Simulation summary

With DFT-r2SCAN, we obtain for the Ba-Sn compound BaSn₃ (P6₃/mmc, no. 194) a rms displacement at 298 K (Ba, c) of 0.140 Å, a rms displacement at 298 K (Ba, perpendicular to c) of 0.123 Å, a rms displacement at 298 K (Sn, c) of 0.121 Å and a rms displacement at 298 K (Sn, perpendicular to c) of 0.126 Å.
Calculations on the rubidium copper chloride Rb₂CuCl₄ (Cmce, no. 64) with r2SCAN+rVV10 yield a rms displacement at 298 K (Cl, a) of 0.146 Å, a rms displacement at 298 K (Cl, b) of 0.155 Å and a rms displacement at 298 K (Cl, c) of 0.155 Å.
Calculations on La2OSe2 (P21/c) with DFT-r2SCAN yield a rms displacement at 298 K (Se, a) of 0.095 Å, a rms displacement at 298 K (Se, b) of 0.097 Å and a rms displacement at 298 K (Se, c) of 0.095 Å.
With DFT-r2SCAN, we obtain for Sc₂SiO₅ (I4₁/amd, no. 141) a rms displacement at 298 K (Sc, c) of 0.082 Å, a rms displacement at 298 K (Sc, perpendicular to c) of 0.066 Å, a rms displacement at 298 K (Si, c) of 0.064 Å, a rms displacement at 298 K (Si, perpendicular to c) of 0.055 Å, a rms displacement at 298 K (O, c) of 0.089 Å and a rms displacement at 298 K (O, perpendicular to c) of 0.076 Å.
With DFT-r2SCAN, we obtain for the potassium lead oxide K₂PbO₃ (P6₃/mcm, no. 193) a rms displacement at 298 K (K, c) of 0.112 Å, a rms displacement at 298 K (K, perpendicular to c) of 0.110 Å, a rms displacement at 298 K (Pb, c) of 0.087 Å, a rms displacement at 298 K (Pb, perpendicular to c) of 0.071 Å, a rms displacement at 298 K (O, c) of 0.095 Å and a rms displacement at 298 K (O, perpendicular to c) of 0.094 Å.
With r2SCAN+U, we obtain for the magnesium gallium molybdenum oxide MgGaMoO₄ (Imma, no. 74) a rms displacement at 298 K (Mg, a) of 0.071 Å, a rms displacement at 298 K (Mg, b) of 0.068 Å, a rms displacement at 298 K (Mg, c) of 0.070 Å, a rms displacement at 298 K (Ga, a) of 0.061 Å, a rms displacement at 298 K (Ga, b) of 0.060 Å and a rms displacement at 298 K (Ga, c) of 0.059 Å.
Calculations on the potassium sodium titanium oxide KNaTiO₃ (C2/c, no. 15) with DFT-r2SCAN yield a rms displacement at 298 K (Ti, a) of 0.087 Å, a rms displacement at 298 K (Ti, b) of 0.083 Å, a rms displacement at 298 K (Ti, c) of 0.068 Å, a rms displacement at 298 K (O, a) of 0.105 Å, a rms displacement at 298 K (O, b) of 0.116 Å and a rms displacement at 298 K (O, c) of 0.093 Å.
With DFT-r2SCAN, we obtain for the zirconium iron silicide Zr₂Fe₃Si (P6₃/mmc, no. 194) a rms displacement at 298 K (Zr, c) of 0.064 Å, a rms displacement at 298 K (Zr, perpendicular to c) of 0.064 Å, a rms displacement at 298 K (Fe, c) of 0.061 Å, a rms displacement at 298 K (Fe, perpendicular to c) of 0.061 Å, a rms displacement at 298 K (Si, c) of 0.065 Å and a rms displacement at 298 K (Si, perpendicular to c) of 0.068 Å.
Calculations on BaTeSe (Cc, no. 9) with r2SCAN+rVV10 yield a rms displacement at 298 K (Se, a) of 0.162 Å, a rms displacement at 298 K (Se, b) of 0.130 Å and a rms displacement at 298 K (Se, c) of 0.151 Å.
Calculations on TiMoTe₃F (P3m1, no. 156) with r2SCAN+rVV10 yield a rms displacement at 298 K (Ti, c) of 0.102 Å, a rms displacement at 298 K (Ti, perpendicular to c) of 0.104 Å, a rms displacement at 298 K (Mo, c) of 0.069 Å, a rms displacement at 298 K (Mo, perpendicular to c) of 0.078 Å, a rms displacement at 298 K (Te, c) of 0.085 Å and a rms displacement at 298 K (Te, perpendicular to c) of 0.088 Å.
With r2SCAN+rVV10, we obtain for CsAs₄O₆I (P6/mmm, no. 191) a rms displacement at 298 K (I, c) of 0.151 Å and a rms displacement at 298 K (I, perpendicular to c) of 0.121 Å.
Calculations on BaVO2(PO4) (P21/c) with DFT-r2SCAN yield a rms displacement at 298 K (Ba, a) of 0.108 Å, a rms displacement at 298 K (Ba, b) of 0.090 Å, a rms displacement at 298 K (Ba, c) of 0.099 Å, a rms displacement at 298 K (V, a) of 0.086 Å, a rms displacement at 298 K (V, b) of 0.074 Å and a rms displacement at 298 K (V, c) of 0.080 Å.
Calculations on MgFeV(P2O7)2 (P1) with r2SCAN+U yield a rms displacement at 298 K (V, a) of 0.067 Å, a rms displacement at 298 K (V, b) of 0.074 Å, a rms displacement at 298 K (V, c) of 0.070 Å, a rms displacement at 298 K (P, a) of 0.071 Å, a rms displacement at 298 K (P, b) of 0.073 Å and a rms displacement at 298 K (P, c) of 0.075 Å.
With DFT-r2SCAN, we obtain for tetrataenite (FeNi) a rms displacement at 298 K (Fe, c) of 0.071 Å, a rms displacement at 298 K (Fe, perpendicular to c) of 0.077 Å, a rms displacement at 298 K (Ni, c) of 0.076 Å and a rms displacement at 298 K (Ni, perpendicular to c) of 0.070 Å.
With r2SCAN+rVV10, we obtain for ZrSe₂S (P2₁/m, no. 11) a rms displacement at 298 K (S, a) of 0.100 Å, a rms displacement at 298 K (S, b) of 0.103 Å and a rms displacement at 298 K (S, c) of 0.116 Å.
Calculations on double perovskite Ca₂LuNbO₆ with DFT-r2SCAN yield a rms displacement at 298 K (Nb, a) of 0.058 Å, a rms displacement at 298 K (Nb, b) of 0.057 Å, a rms displacement at 298 K (Nb, c) of 0.057 Å, a rms displacement at 298 K (O, a) of 0.084 Å, a rms displacement at 298 K (O, b) of 0.084 Å and a rms displacement at 298 K (O, c) of 0.087 Å.